First-principles data

Q: What does r2SCAN give for a neutral Na-on-Tl antisite (next to 5 K, 1 Na and 6 Tl) in K$_{8}$Na$_{3}$Tl$_{13}$ (R$\bar{3}$m) (24 atoms/cell)?
A: The average outward relaxation of the first-neighbor shell around the defect is 0.077 angstrom and the largest host-atom relaxation distance is 0.159 angstrom.

Task: estimate the r2SCAN result for a neutral Al-on-Mn antisite (next to 4 Fe and 4 Mn) in Mn$_{2}$FeAl (F$\bar{4}$3m) (32 atoms/cell).
Answer: average outward relaxation of the first-neighbor shell around the defect -0.019 angstrom and largest host-atom relaxation distance 0.050 angstrom

Q: What does r2SCAN give for a neutral missing S atom in Y$_{4}$PtSe$_{2}$S (P2/m) (32 atoms/cell)?
A: The average outward relaxation of the first-neighbor shell around the defect is -0.014 angstrom and the largest host-atom relaxation distance is 0.068 angstrom.

Task: estimate the r2SCAN result for a neutral Ta-on-Mo antisite in Ta$_{7}$Mo (P2/m) (32 atoms/cell).
Answer: average outward relaxation of the first-neighbor shell around the defect 0.046 angstrom and largest host-atom relaxation distance 0.064 angstrom

Task: estimate the r2SCAN result for a neutral missing Mg atom (site 3 of 3) in SrMg$_{6}$Sn$_{2}$ (P4/mmm) (36 atoms/cell).
Answer: average outward relaxation of the first-neighbor shell around the defect -0.050 angstrom and largest host-atom relaxation distance 0.180 angstrom

Q: What does r2SCAN+D3(BJ) give for a neutral P vacancy (site 2 of 5) in SbP5 (Cm) (60-atom cell)?
A: The average outward relaxation of the first-neighbor shell around the defect is -0.264 angstrom and the largest host-atom relaxation distance is 0.706 angstrom.

Q: What does r2SCAN give for a neutral missing vanadium atom (site 1 of 7) in V$_{13}$Pd$_{3}$ (Amm2) (32 atoms/cell) (remark: doubtful: a label or description may not fit the structure that was computed)?
A: The average outward relaxation of the first-neighbor shell around the defect is -0.027 angstrom.

Q: What does r2SCAN give for a neutral missing Nb atom in NbWCr$_{2}$ (P4/mmm) (32 atoms/cell)?
A: The average outward relaxation of the first-neighbor shell around the defect is -0.035 angstrom and the largest host-atom relaxation distance is 0.055 angstrom.

Q: What does r2SCAN give for a neutral Ni-on-Al antisite (6-fold site) in Ni$_{6}$ZnAl$_{8}$ (R$\bar{3}$) (60 atoms/cell)?
A: The average outward relaxation of the first-neighbor shell around the defect is 0.008 angstrom and the largest host-atom relaxation distance is 0.085 angstrom.

Q: What does r2SCAN give for a neutral missing As atom in ZrRhAs (F$\bar{4}$3m) (24 atoms/cell)?
A: The average outward relaxation of the first-neighbor shell around the defect is 0.067 angstrom and the largest host-atom relaxation distance is 0.067 angstrom.

Task: estimate the r2SCAN result for a neutral Ga-on-P antisite in Ca$_{4}$GaP (P4/mmm) (24 atoms/cell).
Answer: average outward relaxation of the first-neighbor shell around the defect 0.009 angstrom and largest host-atom relaxation distance 0.019 angstrom

Q: What does r2SCAN give for a neutral missing Sc atom in Sc$_{2}$Pt$_{9}$Zn (P4/mmm) (24 atoms/cell)?
A: The average outward relaxation of the first-neighbor shell around the defect is -0.046 angstrom and the largest host-atom relaxation distance is 0.115 angstrom.

Q: What does r2SCAN give for a neutral In-on-P antisite (site 1 of 3) in In6N2P3Sb (Pm) (24-atom cell)?
A: The average outward relaxation of the first-neighbor shell around the defect is 0.190 angstrom and the largest host-atom relaxation distance is 0.317 angstrom.

Task: estimate the r2SCAN result for a neutral missing Ir atom in IrPd$_{3}$Al$_{4}$ (R3) (32 atoms/cell).
Answer: average outward relaxation of the first-neighbor shell around the defect 0.004 angstrom and largest host-atom relaxation distance 0.120 angstrom

Q: What does r2SCAN give for a neutral missing Zr atom (site 3 of 4) in Zr$_{4}$VC$_{2}$N$_{3}$ (Imm2) (30 atoms/cell)?
A: The average outward relaxation of the first-neighbor shell around the defect is 0.116 angstrom and the largest host-atom relaxation distance is 0.134 angstrom.

Q: What does HSE06 give for a neutral I-on-Br antisite in Li2H4O2BrI (Pmm2) (40-atom cell)?
A: The average outward relaxation of the first-neighbor shell around the defect is 0.070 angstrom and the largest host-atom relaxation distance is 0.144 angstrom.

Task: estimate the r2SCAN result for a neutral missing Ir atom in TiIrPt$_{2}$ (P4/mmm) (32 atoms/cell).
Answer: average outward relaxation of the first-neighbor shell around the defect -0.017 angstrom and largest host-atom relaxation distance 0.074 angstrom

Q: What does r2SCAN give for a neutral Ti vacancy in TiPd2Zn3 (P4mm) (24-atom cell)?
A: The average outward relaxation of the first-neighbor shell around the defect is -0.081 angstrom and the largest host-atom relaxation distance is 0.278 angstrom.

Task: estimate the r2SCAN result for a neutral missing Co atom in CoPtSi (F$\bar{4}$3m) (24 atoms/cell).
Answer: average outward relaxation of the first-neighbor shell around the defect 0.013 angstrom and largest host-atom relaxation distance 0.017 angstrom

Q: What does r2SCAN give for a neutral missing Ge atom (site 6 of 8) in SnGe$_{8}$Si$_{3}$ (Cm) (24 atoms/cell) (remark: doubtful: a label or description may not fit the structure that was computed)?
A: The average outward relaxation of the first-neighbor shell around the defect is -0.580 angstrom.

Q: What does r2SCAN give for a neutral missing Cr atom in CrCo$_{3}$ (P4/mmm) (32 atoms/cell) (remark: doubtful)?
A: The average outward relaxation of the first-neighbor shell around the defect is -0.009 angstrom and the largest host-atom relaxation distance is 0.108 angstrom.

Q: What does r2SCAN give for a neutral Ti-on-Hf antisite in HfTiN (P3m1) (27-atom cell)?
A: The average outward relaxation of the first-neighbor shell around the defect is -0.035 angstrom and the largest host-atom relaxation distance is 0.035 angstrom.

Task: estimate the r2SCAN result for a neutral missing Se atom (6-fold site) in Ca$_{6}$ZrSe$_{8}$ (Fm$\bar{3}$m) (30 atoms/cell).
Answer: average outward relaxation of the first-neighbor shell around the defect -0.011 angstrom and largest host-atom relaxation distance 0.016 angstrom

Q: What does r2SCAN give for a neutral missing Ru atom (14-fold site) in Ru$_{3}$CuAl$_{4}$ (Pmmm) (32 atoms/cell) (remark: doubtful: the result may have an error that comes from the set-up or the analysis)?
A: The average outward relaxation of the first-neighbor shell around the defect is -0.011 angstrom.

Q: What does r2SCAN+D3(BJ) give for a neutral S vacancy (next to 1 Pt and 2 Sn) in SnPt3S3Se5 (Pm) (24-atom cell)?
A: The average outward relaxation of the first-neighbor shell around the defect is 0.093 angstrom and the largest host-atom relaxation distance is 0.453 angstrom.

Task: estimate the HSE06 result for a neutral missing O atom (5-fold site) in Ba$_{2}$AgSbO$_{6}$ (I4/m) (50 atoms/cell).
Answer: average outward relaxation of the first-neighbor shell around the defect 0.077 angstrom and largest host-atom relaxation distance 0.432 angstrom

Task: estimate the PBEsol result for a neutral missing Al atom (site 1 of 3) in CaAl$_{3}$Ge (P1) (25 atoms/cell).
Answer: average outward relaxation of the first-neighbor shell around the defect -0.274 angstrom and largest host-atom relaxation distance 0.672 angstrom

Q: What does r2SCAN give for a neutral missing Si atom (site 4 of 4) in Co$_{5}$Ni$_{3}$Si$_{4}$ (Pm) (24 atoms/cell)?
A: The average outward relaxation of the first-neighbor shell around the defect is -0.046 angstrom and the largest host-atom relaxation distance is 0.210 angstrom.

Q: What does PBEsol give for a neutral La vacancy in Li2LaBiSe4 (P2/m) (32-atom cell)?
A: The average outward relaxation of the first-neighbor shell around the defect is 0.076 angstrom and the largest host-atom relaxation distance is 0.151 angstrom.

Task: estimate the r2SCAN result for a neutral Nb-on-Ta antisite (site 1 of 2) in TiTa2NbC4 (R3m) (32-atom cell).
Answer: average outward relaxation of the first-neighbor shell around the defect 0.011 angstrom and largest host-atom relaxation distance 0.012 angstrom

Task: estimate the r2SCAN result for a neutral Pt-on-Al antisite in PtPdAgAl (P4mm) (32 atoms/cell) (remark: doubtful: the result may have an error that comes from the set-up or the analysis).
Answer: average outward relaxation of the first-neighbor shell around the defect 0.038 angstrom

Q: What does r2SCAN give for a neutral missing Nb atom in Ta$_{2}$NbRh$_{2}$Co$_{7}$ (P4mm) (48 atoms/cell)?
A: The average outward relaxation of the first-neighbor shell around the defect is -0.058 angstrom and the largest host-atom relaxation distance is 0.127 angstrom.